DFT results

compound, space group, system, method, result
Al3Ga3S6Se2Te, Cm, (001) plane strained biaxially by +1%, PET-OMAD-S (machine-learned potential), "energy relative to the unstrained cell 1.035 meV/atom; mean in-plane stress, positive in tension 0.725 GPa"
La9Co2NiBi3, P-3m1, -1.2% uniaxial strain along [1-100], PET-MAD-S 1.6 (machine-learned potential), "energy relative to the unstrained cell 0.669 meV/atom; uniaxial stress, positive in tension -0.585 GPa"
HfO5SeZr, Pm, -1.5% axial strain along [010] at fixed cross-section, r²SCAN+D3(BJ), "energy relative to the unstrained cell 3.283 meV/atom; uniaxial stress, positive in tension -4.970 GPa"
SrSc2S3O, Cmc21, +0.75% biaxial strain in the (001) plane, r²SCAN, "energy relative to the unstrained cell 0.764 meV/atom; mean in-plane stress, positive in tension 0.922 GPa"
P, R-3m, -1.2% strain applied along the [0001] axis, r²SCAN+D3(BJ), "energy relative to the unstrained cell 0.273 meV/atom; uniaxial stress, positive in tension -0.294 GPa"
Sr-Pt-Au compound Sr6Pt2Au, P-31m, (0001) plane strained biaxially by -2.4%, optB88-vdW, "energy relative to the unstrained cell 5.915 meV/atom; mean in-plane stress, positive in tension -1.086 GPa"
chalcopyrite As2SnZn, -, (001) plane strained biaxially by -0.75%, r²SCAN, "energy relative to the unstrained cell 0.937 meV/atom; mean in-plane stress, positive in tension -0.752 GPa"
PtCo3Ni, R3m, +1.5% uniaxial strain along [010], EAM (force field), "energy relative to the unstrained cell 1.173 meV/atom; uniaxial stress, positive in tension 2.089 GPa"